{"compound": "rock-salt BaO(110)", "space_group": "Fm3̄m, no. 225", "system": "film 11.9 angstroms in thickness", "method": "HSE06@PBE", "theoretical smallest direct gap [eV]": 3.035, "experimental value": "bulk BaO (NaCl type, Fm-3m): smallest direct gap 3.98 eV (single crystal, 2 K, direct gap at X point)"}
{"compound": "diamond cubic Si", "space_group": "Fd-3m", "system": "(001) surface, 5.4 Å film, hydrogen-capped", "method": "PW91", "remark": "doubtful: it includes the strain energy of another functional's geometry", "surface energy relative to the bulk and H2 molecules [J/m²]": 0.464}